Computed values

NbS/ZnO(0001) contact
functional: r2SCAN
interface energy: 0.15 J/m²

TiO2(112) (I41/amd) covered by Sb2Se3(100) (Pnma)
functional: r²SCAN+rVV10 with HSE06 band edges
remark: this method missed its lab check
VBM of Sb2Se3 relative to TiO2: 2.75 eV
CBM of Sb2Se3 relative to TiO2: 0.50 eV
experiment: the interface of TiO2 with Sb2Se3: conduction band offset = 0.74 eV (Sb2Se3's edge is the higher, film, from valence band offset and separately derived band gaps, HAXPES Kraut method)

TaRu on CdZnTe2(001)
functional: r²SCAN with HSE06 band edges
remark: this method failed its lab check
electron barrier height: 0.70 eV
hole barrier height: 0.78 eV

ZnSnP2(110) (I-42d) on Ba3V2O8(01-12) (R-3m)
functional: r²SCAN+rVV10
interface separation energy: 0.92 J/m²
shortest interfacial contact distance: 2.12 Å
interface dipole potential step ΔV: 1.96 eV